DFT results

With hybrid DFT (HSE06), we obtain for CsNbF6 (Fm-3m) a theoretical band gap of 7.79 eV.

With hybrid DFT (HSE06), we obtain for 2H-moly disulfide (P6_3/mmc) a theoretical band gap of 1.44 eV.

Calculations on HfIBr (P2_1/m) with HSEsol yield a theoretical band gap of 1.12 eV.

With hybrid DFT (HSE06), we obtain for VMn4CoAl2 (R3m) a theoretical band gap of 0.00 eV.

Calculations on ScHBrCl (P6_3mc) with hybrid DFT (HSE06) yield a theoretical band gap of 3.86 eV.

Calculations on Ba3Pt3F16 (P-1) with GW (G0W0@HSE06) yield a theoretical band gap of 5.63 eV.

With DFT (r2SCAN), we obtain for GdHfB8 (Cmmm) a theoretical band gap of 0.00 eV.

Calculations on Nb5Ga3 (I4/mcm) with DFT (r2SCAN) yield a theoretical band gap of 0.00 eV. Experimentally, it has a band gap of 0 eV (tetragonal, a metal, no gap).